r2SCAN run on YbRu₂Si₂(100) slab [I4/mmm, no. 139], thickness t = 4.1 Å finished: mean nearest-neighbour (NN) spacing = 2.453 Å, slab thickness d between the centres of the outermost atoms = 2.145 Å, closest atom–atom distance = 2.319 Å
HSEsol run on AgCu₂Al₄(100) slab [I4mm, no. 107], thickness t = 6.9 Å (remark: doubtful: it includes the strain energy of another functional's geometry) finished: E_surf = 1.23 J m⁻²
SCAN+rVV10 run on RuRh₃ [P4/mmm, no. 123] finished: near-Fermi-level density of states (DOS, window half-width ≈ 0.2 eV) = 1.144 states/eV per atom, ⟨vF⟩ = 5.115 10⁵ m/s
WC run on ZrRuIn(110) slab [Cmcm, no. 63], thickness t = 8.1 Å finished: near-Fermi-level density of states (DOS, window half-width ≈ 0.2 eV) = 0.666 states/eV per atom
r2SCAN run on Hf₂TaC₂N(11-20) slab [P3m1, no. 156], thickness t = 9.6 Å finished: WF = 3.32 eV
PBEsol+DMFT run on TiVRuSn [F-43m], Mn substituting for Ru, 1 in 8 finished: largest local d moment surviving at long times in the paramagnet = 2.521 μ_B, largest instantaneous d-shell magnetic moment = 2.901 μ_B
r2SCAN run on TiWCoPt [Pmmm, no. 47], neutral Pt vacancy (V(Pt)), 32 atoms/cell finished: near-Fermi-level density of states (DOS, window half-width ≈ 0.4 eV) = 0.903 states/eV per atom
r²SCAN+SOC run on YPd₂Sn [P6₃/mmc, no. 194], neutral Pd self-interstitial (Pdᵢ), 32 atoms/cell finished: near-Fermi-level density of states (DOS, window half-width ≈ 0.4 eV) = 0.473 states/eV per atom